Computed values

crystal, symmetry, case, functional, remark, result
Si3H8_ads + F_ads → SiH3SiH2SiH2_ads + HF_ads on the Si-terminated tetragonal WSi2(112) surface pre-covered by 14.5 fluorine atoms per square nanometre, -, simulation cell of 1.24 nm² in the surface plane, RPBE//rev-vdW-DF2, "not checked against measurements; the surface itself rearranges; the layer rearranges into a lower form than its reference; the layer rearranges into a higher form than its reference, and a lower one may exist; the layer has a lower arrangement that the search missed; may include a further rebuilding of the surface", "reaction energy relative to isolated adsorbed species, without coadsorbate interactions 0.15 eV"
interstitial O in the Pt(111) subsurface, -, "10.6 O/nm² adlayer (5 per cell), weakest-bound atom placed in its most stable position 2.15 to 4.3 Å beneath the surface, all others adsorbed", rev-vdW-DF2, "the layer reconstructs the surface, and other reconstructions may be lower; a whole plane shifted sideways, so it may depend on the slab's size; metastable, as a structure with a displaced host atom lies lower", perpendicular height of oxygen measured from the outermost atoms of the clean surface -2.44 angstrom; shortest O–Pt distance 2.05 angstrom; distance from O to its nearest O neighbor in the adlayer 4.41 angstrom; net Bader charge of O -0.72 e
freestanding monolayer h-BN, -, "recoil ejection of B from the surface, θ = 50° from the outward normal, φ random over open azimuths, highest atom B with 3 B-N surface bonds, 4.06 nm² cell, T = 0 K", r²SCAN, -, mean d_B-N to the surface prior to the kick 1.44 angstrom; initial Bader charge of the B recoil atom 2.22 e; average Bader charge on the bonded N neighbours prior to recoil -2.22 e
HfZrO4, P21, "Pd on Hf's site, an ordered alloy", r²SCAN, -, "nearest-neighbour distance dNN of Pd (neighbour: O), charge +1 1.98 angstrom; Pd off-site displacement, q = +1 0.34 angstrom; nearest-neighbour distance dNN of Pd (neighbour: O), charge -3 2.11 angstrom; Pd off-site displacement, q = -3 0.45 angstrom; nearest-neighbour distance dNN of Pd (neighbour: O), charge -4 2.05 angstrom; Pd off-site displacement, q = -4 1.18 angstrom"
H-terminated Ge(110) (one H per surface Ge atom), -, "etch step (*Ge)(*GeH)2GeH + H(g) → Ge-H-Ge, with the radical bridging the two atoms whose bond has parted (H• breaking the Ge-Ge chain bond), periodic slab with a lateral area of 1.36 nm²", rev-vdW-DF2//r2SCAN+rVV10, not checked against measurements; the product isn't quite the equation's, reaction energy from separated reactants to product at the most favorable site found -0.74 eV
TiO2, "I4_1/amd, tetragonal", "anatase, shear system (010)[100], all other stress components zero", r²SCAN, past the first instability in r2SCAN, length of the most stretched Ti–O bond at 38.5% shear strain 2.094 angstrom; length of the most stretched Ti–O bond at 42% shear strain 2.134 angstrom
zinc blende CdTe, "F-43m, cubic", "Ni substituting for Cd, net magnetization 2 μB (q = 0), 1 μB (q = -1)", HISS, -, mass-weighted atomic displacement between the relaxed 0 and -1 charge states 3.23 amu^½ Å; maximum atomic displacement between charge states 0 and -1 0.10 angstrom
"near-interface Ga dangling bond backed by three N, Al2SiO5 on GaN(0001)", -, "0.9 Å into the GaN from interface 1, the Ga face, (0001), of GaN against Al2SiO5, total charge 0, reaction: Ga-H + H′2 → Ga-H′ + HH′", r2SCAN+rVV10, one path at one site in one model; not checked against measurements, Ea (forward) 0.93 eV; reverse energy barrier 0.66 eV; energy change of the reaction (products minus reactants) 0.27 eV
reaction Ru(EtCp)(dmpd)* → Ru(CH3C(CH2)CHC(CH2)CH2)(EtCp)* + H* on Ru(10-15) precovered with 5.9 O per nm², -, "1.69 nm² cell, dmpd: 2,4-dimethylpentadienyl", rev-vdW-DF2, "the layer rearranges into a higher form than its reference, and a lower one may exist; the search may have missed a lower arrangement of the layer", "r(C···H) of the scissile bond in the transition structure 1.71 angstrom; magnitude of the TS imaginary frequency with the slab atoms held fixed 537 cm^-1; Q_ads^TS (Bader, net) 0.25 e; ZPVE correction to the forward barrier height -0.12 eV"
Al2O3/4H-SiC(0001), -, Al atom (bonded to 1 H at 1.76 Å and 4 O at 1.78 to 1.96 Å; bonded to the added H; 1.6 Å into the amorphous Al2O3 from the interface at the Si face (0001) of 4H-SiC) at interstitial H (charge -1; 2.8 Å into the amorphous Al2O3 from the interface at the Si face (0001) of 4H-SiC) in a stack, PBEsol ΔSCF on HSE06 geometries, atoms' shifts narrowly missed their lab check; one small model of the interface; includes a wider rearrangement of the stack; atoms move off their sites; the frozen core made Al's shifts 12% off in test molecules, "defect-induced shift in the Al 2p binding energy of the same atom -1.04 eV; contribution of initial-state effects to the aluminum 2p XPS shift compared with the same atom without the defect -0.95 eV; ΔEB^final(Al 2p), screening term only, vs. the same atom without the defect -0.09 eV"
parallel-stacked bilayer MgCl2 sliding from AbC AbC to AbC BcA, -, "stacking order: bottom → top, anions: uppercase", rev-vdW-DF2, not checked against measurements, "cell parameter a (kept at the isolated-layer value) 3.633 angstrom; maximum lateral shear stress between the layers, starting from AbC AbC stacking 204 MPa"
amorphous In-Ga oxide (In:Ga = 1:2), -, "In atom (bonded to 5 O; 2.54 Å from the defect) at interstitial H (charge -1; as a hydroxyl; nearest metals In at 2.5 Å, In at 2.5 Å, In at 2.5 Å, Ga at 2.9 Å and Ga at 3.1 Å)", HSE06 on r2SCAN geometries, "such values missed their lab check, which had only other elements; a learned potential made the glass; metals trap two of the electrons, and in HSE06 such forms are almost never as stable as charge +1; includes a lasting rearrangement of the glass", C_Q (e²qQ/h) of ¹¹⁵In 193 MHz
"*N2O → *NO + *N on CH2CHCHCH2*-precovered Mo(110), 1.8 CH2CHCHCH2* nm⁻²", -, simulation cell of 1.12 nm² in the surface plane, rev-vdW-DF2, "not checked against measurements; the layer rearranges into a higher form than its reference, and a lower one may exist; an adsorbed state may be short-lived; it may split as it lands; the layer rearranges into a lower form than its reference; the layer has a lower arrangement that the search missed", "reaction energy relative to isolated adsorbed species, without coadsorbate interactions -2.29 eV"
W, "Pm-3n, cubic", "A15 phase, pure shear stress on the (001) plane in the [010] direction", r²SCAN, -, minimum eigenvalue of the acoustic tensor at 24.5% shear strain 29.5 GPa
amorphous oxide of Ga and Zn in the atomic ratio 1:1, -, "O atom (neighbours Ga at 1.83 Å (which has 4 O), Ga at 1.83 Å (4 O), Zn at 1.99 Å (4 O)), quenched, defect-free, sample ID 4, 1 eV broadening applied, energy calibrant: measured ZnO peak", r2SCAN with a full core hole, such values missed their lab check; a learned potential made the glass, O K-edge onset energy (σ = 0.25 Mb) 532.66 eV; O K-edge absorption centroid position in the 528–548 eV window 538.92 eV; energy of the 1st of 3 peaks in the oxygen K-edge X-ray absorption spectrum 535.6 eV; energy of the 2nd of 3 maxima in the oxygen K-edge X-ray absorption spectrum 539.2 eV; O K-edge XAS peak energy E_peak (3rd of 3) 544.2 eV
a-In–Ga–Zn–O with cation ratio In:Ga:Zn = 2:3:1, -, "Ga atom (bonded to 4 O; 2.56 Å from the defect) at interstitial H (charge +1; as a hydroxyl; nearest metals Zn at 2.5 Å, Ga at 2.6 Å, In at 2.6 Å, In at 2.7 Å and In at 2.7 Å)", LAK on r2SCAN geometries, such values missed their lab check; a learned potential made the glass, C_Q(⁷¹Ga) -17.0 MHz
diamond (C), -, "Li on a lattice site, net magnetization 2 μB (q = +1), 3 μB (q = 0)", HISS, the spin is unsure; this method missed its lab check, (0/+) donor level above the valence band 1.33 eV; (0/+) donor level below the conduction band 4.69 eV
monoclinic HfO2, P21/c, "W on Hf's site next to a vacancy of Hf, net spin 2 μB at charge +2 and 1 μB at charge +1", DD-r2SCAN, "the same atoms are lower as another defect; the pair isn't bound at some charges; such barriers missed their lab check, and real ones can be far lower", "non-radiative electron-capture barrier by Marcus theory, starting from charge state +2 2.03 eV"
protonolysis reaction TiHCl3(g) + H2(g) → TiH2Cl2(g) + HCl(g), -, -, ωB97X-D3(BJ), -, interatomic distance R(Ti-H) of the newly created bond in the first product 1.67 angstrom; Mayer bond order of the new Ti-H bond in the first product 0.97; q_Hirshfeld(Ti) in product 1 0.48 e; length of the newly formed H–Cl bond in the second product 1.28 angstrom; MBO of the newly formed H–Cl bond in product 2 0.99
Al3Sc, "Pm-3m, cubic", "random substitution of aluminum by rhenium, 4% of Al sites, equivalent to 2.9 per 100 total lattice sites", r2SCAN on PBEsol geometries, -, approximate relative contribution of scandium to the PDOS at EF 58 %; approximate relative contribution of aluminum to the PDOS at EF 25 %; approximate relative contribution of rhenium to the PDOS at EF 17 %
Nb2N, "P-31m, trigonal", "migration of the Cl interstitial, Cl replacing N at rest, the N atom expelled, D along [001] (slowest direction)", PBEsol + harmonic transition-state theory on rescaled r2SCAN geometries and vibrations, "not checked against measurements; the lowest interstitial has a host atom off its site, which may take a high barrier to reach; in the undisturbed crystal it would dissolve less, bind to vacancies more strongly and perhaps move faster; the small cell strains the saddle, raising its energy; most of the impurity would be trapped at vacancies, so a measured diffusivity would be lower; reaching this path from the most stable site may cost more", "log₁₀[D(100 °C)/(m² s⁻¹)] -48.3; log₁₀[D(400 °C)/(m² s⁻¹)] -29.7; log₁₀[D(800 °C)/(m² s⁻¹)] -21.1; diffusion Ea (local Arrhenius slope, 400 °C) 3.08 eV; log10 D0 (D0 in m²/s, T = 400 °C) -6.7"
transition state of the gas-phase silylation Co(Me-amd)2 + Si2H6 → Co(Me-amd)(SiH3) + SiH3N(C(CH3)(NCH3))(CH3), -, "quartet path; Me-amd: N,N'-dimethylacetamidinate", ωB97X-D3(BJ), -, imaginary frequency magnitude 123 cm^-1; internuclear distance R(Co–Si) of the additional bond between the two reactant fragments 2.32 angstrom; Mayer bond order of the additional Co–Si bond between the two reactants 0.47; internuclear distance R(Co–H) of the additional bond between the two reactant fragments 1.71 angstrom; Mayer bond order of the additional Co–H bond between the two reactants 0.43; Hirshfeld fragment charge (first reactant) 0.19 e
wurtzite ZnO, "P6_3mc, hexagonal", "defect pair of Cu substituting for Zn and S substituting for O, charge +1, spin 1, about Cs symmetry, nucleus: O with 1 Cu at 1.88 Å and 3 Zn at 1.98 to 2.02 Å, 1.88 Å from the atom with the most spin, mean of 2 alike", DD-PBE0 on HSE06 geometries, -, ¹⁷O A_iso -13.9 MHz; ¹⁷O dipolar hyperfine coupling T (A∥ = a_iso + 2T) -9.40 MHz; ¹⁷O NQCC -1.75 MHz; atomic spin population (Voronoi partitioning) 0.153 electrons
H at an interstitial site in amorphous In-Ti oxide (In:Ti = 5:1 at. ratio), -, averaged over O sites with 1 In + 2 Ti neighbours, r²SCAN, a learned potential made the glass; not checked against measurements, "ΔE relative to the O-site average, q = +1 0.19 eV"